monoclinic BaHfAs<sub>2</sub>O<sub>8</sub> in #12; PBEsol; formation energy per atom -2.29 eV per atom
monoclinic MgAu<sub>2</sub>SnSSe<sub>3</sub> in #8; r²SCAN; formation energy per atom -0.46 eV per atom